crystal  space group  system  functional  result
orthorhombic CoGe2Ni  Pmc2_1  (010) face, 11.7 Å thick film  GGA-PBEsol  density of states within about 0.2 eV of the Fermi level 0.371 states/eV per atom
monoclinic CNNb4  P2_1/m  (010) face, 4.7 Å thick film  r²SCAN  density of states within about 0.2 eV of the Fermi level 0.651 states/eV per atom
monoclinic Ge2NiPt  P2_1/c  (010) face, 8.9 Å thick film  GGA-PBEsol  density of states within about 0.2 eV of the Fermi level 0.414 states/eV per atom
monoclinic Cu3Pt  P2/m  (100) face, 12.6 Å thick film  DFT-LDA  density of states within about 0.2 eV of the Fermi level 0.445 states/eV per atom
B4Co2Mo  -  film with its surfaces parallel to the (001) planes, ~12 Å thick  r²SCAN  density of states within about 0.2 eV of the Fermi level 0.359 states/eV per atom
trigonal In3Ni2  P-3m1  (10-10) face, 3.8 Å thick film  r²SCAN  density of states within about 0.2 eV of the Fermi level 0.862 states/eV per atom
SrCu2O3  Pmmn  (100) surface, 8.0 Å film  GGA-PBE  density of states within about 0.2 eV of the Fermi level 0.718 states/eV per atom
orthorhombic PdSn4  Ccce  -  GGA-PBEsol  density of states within about 0.2 eV of the Fermi level 0.337 states/eV per atom
theta-NTa  P-6m2  (11-20) face, 5.9 Å thick film  GGA-PBEsol  density of states within about 0.2 eV of the Fermi level 0.560 states/eV per atom
body-centered cubic Mo  -  -  revPBE  density of states within about 0.2 eV of the Fermi level 0.632 states/eV per atom; mean Fermi velocity 7.834 10⁵ m/s
MoReNi4  C2/m  (100) surface, 7.6 Å film  GGA-PBE  density of states within about 0.2 eV of the Fermi level 1.088 states/eV per atom
Au2CdHfSn2  R3m  (11-20) surface, 9.2 Å film  GGA-PBE  density of states within about 0.2 eV of the Fermi level 0.571 states/eV per atom
orthorhombic BiGaNi2  Pmn2_1  (100) face, 8.1 Å thick film  vdW-DF-C09  density of states within about 0.2 eV of the Fermi level 0.688 states/eV per atom
LiIrGa2  -  (110) film, about 8 Å thick  GGA-PBEsol  density of states within about 0.2 eV of the Fermi level 0.400 states/eV per atom
monoclinic GeNiRuSi  P2_1/m  (001) face, 19.4 Å thick film  GGA-PBE  density of states within about 0.2 eV of the Fermi level 0.387 states/eV per atom
tetragonal CHfNZr  P4/mmm  (110) face, 4.6 Å thick film  GGA-PBEsol  density of states within about 0.2 eV of the Fermi level 0.343 states/eV per atom